According to ωB97X-D3(BJ), gaseous WF5(SH)⁻ (doublet, anion of: pentafluoro(sulfanyl)tungsten) has a Hirshfeld charge q(W) of 0.61 e, a lowest F Hirshfeld atomic charge of -0.31 e, a most positive Hirshfeld charge on a single F atom of -0.23 e, a q$_{Hirshfeld}$(SH) of -0.26 e, a net Hirshfeld spin population at the W site of 0.78 and a lowest Hirshfeld atomic spin density among the F atoms of 0.00.
At the ωB97X-D3(BJ) level, gaseous WOCl4(NHMe2)⁺ (doublet, in loosely held pieces, cation of: tetrachloro(dimethylamine)oxotungsten) shows a Hirshfeld charge q(W) of 0.70 e, a Hirshfeld charge q(O) of -0.20 e, a lowest Cl Hirshfeld atomic charge of -0.15 e, a most positive Hirshfeld charge on a single Cl atom of -0.02 e, a net Hirshfeld spin population at the W site of 0.00 and a net Hirshfeld spin population at the O site of 0.00.
According to ωB97X-D3(BJ), gaseous W(CO)5(OH2)⁺ (doublet, cation of: aquapentacarbonyltungsten) has a Hirshfeld charge q(W) of 0.18 e, an algebraically smallest Hirshfeld charge of an individual carbon monoxide ligand of 0.08 e, a most positive Hirshfeld fragment charge of any coordinated CO of 0.11 e, a Hirshfeld charge on the aqua ligand of 0.31 e, a net Hirshfeld spin population at the W site of 0.63 and a Hirshfeld spin population per carbonyl ligand (minimum value) of 0.05.
At the ωB97X-D3(BJ) level, gaseous WH2Cl3⁺ (singlet, cation of: trichlorodihydridotungsten) shows a Hirshfeld charge q(W) of 0.67 e, a partial charge per H atom (Hirshfeld) of 0.01 e, a lowest Cl Hirshfeld atomic charge of 0.08 e and a most positive Hirshfeld charge on a single Cl atom of 0.15 e.